DFT results

the gas-phase abstraction MoO2I2 + H → MoO2I + HI by transition-state theory with Eckart tunneling on PW6B95-D3(BJ)//ωB97X-D3(BJ) (remark: not checked against measurements; in ωB97M-V at 300 °C it's limited by collisions, so only an upper bound; part of the path wasn't followed, so the barrier may be higher; a far lower saddle may exist; overstated, as the saddle lies below the reactants) -> log10 of the rate constant in cm³ molecule⁻¹ s⁻¹ (100 °C, high-pressure limit) -8.7, log10 of the rate constant in cm³ molecule⁻¹ s⁻¹ (200 °C, high-pressure limit) -8.6, log10 of the rate constant in cm³ molecule⁻¹ s⁻¹ (300 °C, high-pressure limit) -8.6, log10 of the rate constant in cm³ molecule⁻¹ s⁻¹ (400 °C, high-pressure limit) -8.5
MoO2(NH)(ads) on β-Mo2N(001) (Mo/N-term.) by r²SCAN+rVV10//rev-vdW-DF2 (remark: the same calculation in rev-vdW-DF2 missed its lab check) -> formation energy (against Mo(s), NH3(g), H2O(g) and H2(g)) -2.55 eV
amorphous Ga-Zn oxide (Ga:Zn = 1:2), Zn atom (bonded to 4 O at 1.92 to 2.08 Å), defect-free, quenched sample 1 by HSE06 on r²SCAN geometries (remark: such values missed their lab check; a learned potential made the glass) -> quadrupole coupling C_Q of ⁶⁷Zn 23.0 MHz
cubic indium(III) oxide, Zr–vacancy complex (Zr_In–V_In), -2 charge state, at the In site coordinated by 6 O (2.18 Å) and the one coordinated by 6 O (2.13–2.23 Å) by DFT (r2SCAN) (remark: such values missed their lab check) -> initial-state O 1s binding-energy shift from the perfect crystal (one atom 3.2 Å from the defect's centre) -0.64 eV, initial-state O 1s binding-energy shift from the perfect crystal (one atom 3.7 Å from the defect's centre) -0.54 eV, initial-state O 1s binding-energy shift from the perfect crystal (mean over 2 atoms 3.9 Å from the defect's centre) -1.59 eV
RuH2(PF3)2(a) → RuH(PF3)2(a) + H(a) on the (110) face of CsCl-prototype RuSi terminated by both Ru and Si by harmonic transition-state theory on r²SCAN+rVV10//rev-vdW-DF2 (remark: the same calculation in rev-vdW-DF2 missed its lab check on barriers) -> log10 of the forward rate constant in s⁻¹ (200 °C) 8.3, log10 of the forward rate constant in s⁻¹ (300 °C) 9.1, log10 of the forward rate constant in s⁻¹ (400 °C) 9.7, log10 of the backward rate constant in s⁻¹ (300 °C, per site at unit coverages) 10.2
gas-phase ligand exchange Ti(N(CH3)2)2Cl2 + AlH3 → TiH(N(CH3)2)Cl2 + AlH2(N(CH3)2) by collision-limit rate theory on r²SCAN-D4//ωB97X-D3(BJ) (remark: not checked against measurements; no saddle was found, and the real rate may be far lower; the pair may be trapped as a complex) -> log10 of an upper bound on the rate constant in cm³ molecule⁻¹ s⁻¹ (100 °C, high-pressure limit) -13.1, log10 of an upper bound on the rate constant in cm³ molecule⁻¹ s⁻¹ (200 °C, high-pressure limit) -11.9, log10 of an upper bound on the rate constant in cm³ molecule⁻¹ s⁻¹ (300 °C, high-pressure limit) -11.2, log10 of an upper bound on the rate constant in cm³ molecule⁻¹ s⁻¹ (400 °C, high-pressure limit) -10.6
amorphous InGaZnO4 of low density (4.75 g/cm³), O atom (bonded to 1 In, 1 Ga and 1 Zn; to 1 In, 2 Ga and 1 Zn without the defect; 2.42 Å from the defect) at an O vacancy (charge +2; the missing O was bonded to 2 In and 1 Zn; nearest metals Zn at 2.4 Å, Zn at 2.8 Å, In at 2.9 Å, Ga at 3.9 Å and Zn at 4.0 Å) by DFT (r2SCAN) (remark: not checked against measurements; a learned potential made the glass; includes a lasting rearrangement of the glass; without the cell's charged background, about 0.2 eV higher per unit of positive charge; with the core hole its sign may differ) -> initial-state O 1s binding-energy shift (relative to its element's mean in the defect-free film) 0.25 eV, initial-state O 1s binding-energy shift (relative to the same atom without the defect) -0.40 eV
CH3CH(CH3)NCCH2 adsorbed on Si-terminated NiSi2(111) by RPBE//rev-vdW-DF2 (remark: the same calculation in rev-vdW-DF2 missed its lab check on binding energies) -> harmonic free energy of adsorption at 10 Pa (200 °C) 0.59 eV, harmonic free energy of adsorption at 10 Pa (300 °C) 0.90 eV, harmonic free energy of adsorption at 10 Pa (400 °C) 1.21 eV
(101)-oriented alpha-cristobalite SiO2 with 4.9 Q3 Si-OH surface sites per nm², band of the O-H stretch of weakly hydrogen-bonded OH bonded to Si (the lower in wavenumber of 2 such; one mode per cell) at the reacting site after the step Hf-O-H* + HfCl4 → Hf-O-HfCl3* + HCl (earlier: HfCl4 binds at O-H and loses Cl as HCl, then H2O replaces the grafted group's Cl with OH, releasing HCl (three times)), in-plane cell area of 1.6 nm² by DFT (PBEsol) (remark: the product may have lower forms) -> mean length of the stretching bonds 0.988 Å
Al(CH3)ClF(ads) → AlClF(ads) + CH3(ads) on Al3Ti(110) with Al termination by harmonic transition-state theory on r²SCAN+rVV10//rev-vdW-DF2 (remark: the same calculation in rev-vdW-DF2 missed its lab check on barriers) -> log10 of the forward rate constant in s⁻¹ (200 °C) 8.1, log10 of the forward rate constant in s⁻¹ (300 °C) 8.8, log10 of the forward rate constant in s⁻¹ (400 °C) 9.3, log10 of the backward rate constant in s⁻¹ (300 °C, per site at unit coverages) 12.5, log10 of the reaction probability per collision from the gas (300 °C) 0.0
clean p(2×2) Si(100) with tilted (buckled) surface dimers and adsorbed PCl3, molecularly adsorbed at 0.85 per nm² by RPBE-D3//r²SCAN+rVV10 (remark: the same calculation in r2SCAN+rVV10 missed its lab check; at best metastable, as a reacted form is lower in r2SCAN+rVV10) -> adsorption energy (negative if bound) -0.86 eV
P replacing Co at the Σ11 (113)[1-10] STGB in fluorite-structure CoSi2, solute coverage of one atom per 0.94 nm² by RPBE (remark: not checked against measurements; the solute relaxes over 1 Å off that site) -> segregation energy from a substitutional site in bulk CoSi2 (negative if bound) (most stable site) -0.38 eV
La-doped wurtzite AlN with La on 33.3% of cation sites, (0001)-oriented film at -3% biaxial strain, single Al32La16N48 special quasirandom structure by DFT-LDA (remark: the same calculation in r2SCAN+rVV10 missed its lab check; functionals disagree widely) -> electromechanical coupling kt² 1.1 %
reaction (Cp)* → cyclo[CCHCHCHCH]* + H* on Si-terminated tetragonal MoSi2(112) by RPBE//rev-vdW-DF2 (remark: not checked against measurements; the surface itself rearranges) -> reaction energy (each species adsorbed separately) 0.04 eV
Ga2O3 in the amorphous phase, H atom (neighbours Ga at 1.65 Å (which has 4 O), Ga at 1.70 Å (4 O); nearest O at 2.35 and 2.46 Å) at an O vacancy holding one H (charge 0; as H on metal; the missing O was bonded to 3 Ga; nearest metals Ga at 1.7 Å, Ga at 1.8 Å, Ga at 2.4 Å, Ga at 3.0 Å and Ga at 3.2 Å) by DFT (r2SCAN) (remark: not checked against measurements; a learned potential made the glass; this form is never the stable one in HSE06) -> isotropic ¹H hyperfine coupling -0.1 MHz, principal ¹H hyperfine value (smallest in size) -0.8 MHz, principal ¹H hyperfine value (middle in size) -1.3 MHz, principal ¹H hyperfine value (largest in size) 1.7 MHz
WSi2 (I4/mmm), free-standing 1.19 nm thick (101) film, 12 atomic layers, both faces Si-terminated and cut 0.99 Å above the next W layer by RPBE on rescaled r²SCAN geometries -> density of states at the Fermi level 0.466 states/(eV atom)
OH adsorbed on Mo(110) precovered with 6.2 O per nm², 1.12 nm² cell by r²SCAN+rVV10//rev-vdW-DF2 (remark: the same calculation in rev-vdW-DF2 missed its lab check on clean surfaces) -> formation energy (against H2O(g) and H2(g)) -1.47 eV, change in adsorption energy from the clean surface (positive if weaker) 0.09 eV
F-covered monoclinic HfO2(-111), 18.3 F atoms/nm², reaction Hf(NH2)2* + F* + NH3(g) → Hf(NH2)3* + HF(g) at a top Hf atom (originally bonded to already come out onto the surface, 6.3 Å from its site, and has 6 F), 1.31 nm² supercell with the surface rebuilt by ωB97M-V//r²SCAN+rVV10 (remark: not checked against measurements; the surface has many rebuilt forms, and lower ones may exist; the surface is metastable, as it has a lower form) -> reaction energy of the ligand's uptake 0.62 eV
NbOI2-structured monolayer NbOCl2, at +2% strain along the halogen-bridged axis with the other axis held, relaxed from a polar start by HSE06 on r²SCAN+rVV10 geometries (remark: not checked against measurements) -> valence band maximum relative to the vacuum above (at X) -6.703 eV, conduction band minimum relative to the vacuum above (at Y) -4.924 eV
system of two uncharged Be atoms in free space, state: lowest found, energy reference: free atoms by scalar-relativistic Hartree-Fock (remark: not checked against measurements) -> interaction energy (0.05 Å apart) 3517.4 eV, interaction energy (0.07 Å apart) 2282.2 eV, interaction energy (0.1 Å apart) 1404.9 eV, interaction energy (0.125 Å apart) 1021.8 eV, interaction energy (0.15 Å apart) 779.5 eV, interaction energy (0.2 Å apart) 493.6 eV
wurtzite GaN (P63mc), interstitial H next to interstitial H, charge 0, C3v symmetry, local vibrational mode: the 2nd highest of 3, mainly a rattling of the whole H2 molecule, 2-fold degenerate by HSE06 at r²SCAN's lattice -> harmonic wavenumber 1192 cm-1
bare C54-TiSi2(001), As atom (in AsH2; bonded to 2 H, and to Si and Ti of the surface) of reacted AsH3 (split into AsH2 (on Si and Ti) and H (on Si and Ti)), coverage 0.64 per nm² by r²SCAN on r²SCAN+rVV10 geometries (remark: the thin slab distorts; the surface is metastable, as it has a lower form; other products may be lower) -> Bader charge of As (ground state) -0.06 e, Bader charge of As (with the core hole, counting its charge) -0.19 e, adsorbate's gain of Bader electrons with the core hole (which overstates the charge transfer) 0.75
β-Si3N4(0001) surface terminated with 6.0 Si-H and 6.0 NH groups per nm², reaction Si-H* + SiMe3(NMe2) → Si-SiMe3* + HNMe2 (SiMe3(NMe2) = (dimethylamino)trimethylsilane), 1.50 nm² surface unit cell, gas-phase pressure of 10 Pa by transition-state theory on rev-vdW-DF2//r²SCAN+rVV10 (remark: this method missed its lab check on sticking probabilities; with estimated vibrations) -> log10 of the net rate per site in s⁻¹, ignoring competing reactions (150 °C) -26.9, log10 of the net rate per site in s⁻¹, ignoring competing reactions (250 °C) -22.7, log10 of the net rate per site in s⁻¹, ignoring competing reactions (350 °C) -19.8, log10 of the net rate per site in s⁻¹, ignoring competing reactions (450 °C) -17.7
V_Zr in free-standing monolayer 1T-ZrS2 by r²SCAN+rVV10 with spin–orbit coupling (remark: one charge is never the lowest in HSE06 (negative U); such values missed their lab check) -> transition level above valence band (0/-1) 1.49 eV, transition level below conduction band (0/-1) 0.01 eV, transition level relative to the vacuum level (0/-1) -5.27 eV, transition level above valence band (-1/-2) 0.92 eV, transition level below conduction band (-1/-2) 0.57 eV, transition level relative to the vacuum level (-1/-2) -5.83 eV
amorphous indium zinc oxide with an atomic In:Zn ratio of 5:1, In atom (bonded to 5 O; to 6 O without the defect; 2.76 Å from the defect) at an O vacancy holding one H (charge +1; as H on metal; the missing O was bonded to 4 In and 1 Zn; nearest metals Zn at 1.9 Å, In at 2.4 Å, In at 2.6 Å, In at 2.8 Å and In at 2.8 Å) by LAK on r²SCAN geometries (remark: such values missed their lab check, which had only other elements; a learned potential made the glass) -> quadrupole coupling C_Q of ¹¹⁵In 216 MHz
adlayer of PtCp on Si-terminated PtSi(011) (axes b < a < c), in-plane cell area 1.58 nm² by rev-vdW-DF2 -> work function (3.2 per nm²) 3.99 eV, mean Bader charge per adsorbate (3.2 per nm²) -0.73 e, work function (5.1 per nm²) 4.48 eV, mean Bader charge per adsorbate (5.1 per nm²) -0.67 e
process Ir(CH2CHCH2)3(gas) + 51/2 O3(gas) → Ir(solid) + 9 CO2(gas) + 51/2 O2(gas) + 15/2 H2O(gas) by rev-vdW-DF2 (remark: this method missed its lab check, putting depositions too far uphill) -> electronic reaction energy -88.22 eV, reaction free energy with each gas at 1 bar (200 °C) -98.45 eV, reaction free energy with each gas at 1 bar (300 °C) -100.68 eV, reaction free energy with each gas at 1 bar (400 °C) -102.86 eV
gas-phase dissociative electron attachment e⁻ + HfCl2(NMe2) → HfCl(NMe2) + Cl⁻ by ωB97M-V//ωB97X-D3(BJ) (remark: not checked against measurements; the spin-orbit correction may lower a closed shell slightly too much) -> thermochemical threshold energy at 0 K 1.58 eV
amorphous indium gallium oxide with an atomic In:Ga ratio of 1:1, O atom (bonded to 1 In and 2 Ga at 1.85 to 2.23 Å), defect-free, melt-quenched sample 3 by DFT (r2SCAN) (remark: such values missed their lab check; a learned potential made the glass) -> quadrupole coupling C_Q of ¹⁷O 6.15 MHz, field-gradient asymmetry η 0.28
a-Si2N2O surface with 1.7 NH2 nm⁻², 3.4 OH nm⁻² and 3.4 NH nm⁻², reaction BuSH → SBu* + H* (by S-H scission, opening one of the surface's Si-N bonds; BuSH = butanethiol), A = 1.18 nm² per cell by rev-vdW-DF2//r²SCAN+rVV10 (remark: not checked against measurements; its edge-sharing tetrahedra may be unusually reactive; one patch of a glass that a learned potential made; the slab has a lower form) -> reaction energy (from the separated reactants to the adsorbed products) -0.80 eV
a free-standing (001) film of 5 cation layers cut from non-polar orthorhombic (Pbcn) ZrO2, indexed on a 5.0 × 5.6 × 5.2 Å cell, bare by one-shot HSE06 on r²SCAN+rVV10 orbitals and geometries (remark: this method missed its lab check; the Pbcn crystal isn't quite a minimum; the k-mesh can miss a band edge) -> ionisation energy (from the bulk band edge, face with the higher vacuum level) 8.82 eV, ionisation energy (from the bulk band edge, face with the lower vacuum level) 7.66 eV
gas-phase dissociation ZnMe(nBu) → Zn(nBu) + CH3 by ωB97M-V//ωB97X-D3(BJ) (remark: not checked against measurements) -> bond dissociation energy at 0 K 3.14 eV